Crystal & Symmetry & Theory & Enthalpy of formation [eV per atom] \\
\hline
Be2MnO3 & Aea2 & r²SCAN+U & -2.60 \\